Simulation summary

Q: What does PBEsol give for AgSbS₂ (space group #13)?
A: The Hill-averaged shear modulus GH is 16.43 GPa, the E_VRH is 44.50 GPa, the isotropic Poisson ratio (VRH) is 0.354, the vL (polycrystal) is 3.523 km/s, the isotropic aggregate VS is 1.673 km/s and the elastic Debye temperature θD is 203.8 K.

Q: What does optPBE-vdW give for a neutral copper vacancy (VCu) in RuCo₂CuAl₄ (space group #166) (32-atom supercell)?
A: The electronic density of states near the Fermi level (within about 0.4 eV) is 0.558 states/eV per atom.

Task: estimate the r2SCAN result for Hf2PdP2 (space group P63/mmc).
Answer: electronic density of states near the Fermi level (within about 0.2 eV) 0.174 states/eV per atom

Task: estimate the r2SCAN+rVV10 result for an arsenic substitutional on oxygen (AsO) (2-fold site) in Ba₅Cr₅O₁₄ (space group #164) (substitution level 1/14) (remark: not the ground state).
Answer: net spin magnetization integrated over the cell 11 Bohr magnetons and maximum local spin moment 2.500 Bohr magnetons

Task: estimate the r2SCAN+rVV10 result for the (100) face of YScAg₄ (space group #65) (d_slab = 10.2 Å).
Answer: electronic density of states near the Fermi level (within about 0.2 eV) 0.584 states/eV per atom

Q: What does r2SCAN give for Ga₉Al₁₆Pb₂P₁₈As₉ (space group #8) (two solute atoms near each other) (remark: doubtful: the cell, or its vacuum, may be too small for this result)?
A: The defect pairing energy (negative when pairing is favourable) is -0.099 eV.

Task: estimate the PBEsol result for Sc₃SiSe₂ (space group #71).
Answer: bulk modulus B0 87 GPa

Q: What does MVS give for neutral antisite boron on the cobalt sublattice (BCo) in La₂Rh₃Co₂B₄ (space group #69) (33-atom supercell)?
A: The electronic density of states near the Fermi level (within about 0.4 eV) is 0.383 states/eV per atom.

Q: What does HSE06 give for a tin substitutional on lead (SnPb) in AgPb₂ClBr₄ (space group #12) (substitution level 1/6) (remark: doubtful: it includes the strain energy of another functional's geometry)?
A: The ΔE_sub is 0.62 eV.

Task: estimate the HSE06 result for an iridium substitutional on arsenic (IrAs) in CaIn₂As₂O₇ (space group #155) (substitution level 1/6) (remark: doubtful: it includes the strain energy of another functional's geometry).
Answer: ΔE_sub 4.35 eV

Q: What does r2SCAN give for a germanium substitutional on indium (GeIn) (site 1 of 2) in ScInO₃ (space group #146) (substitution level 1/8)?
A: The ΔE_sub is 2.49 eV.

Task: estimate the HSE06 result for the (010) face of NiCu₄Al₂ (space group #8) (d_slab = 8.9 Å) (remark: doubtful: it includes the strain energy of another functional's geometry).
Answer: surface formation energy 1.59 J m⁻²